Task: estimate the DFT-r2SCAN result for Ag1 Mg1 Pd2 in #225.
Answer: ΔE$_f$ -0.44 eV atom⁻¹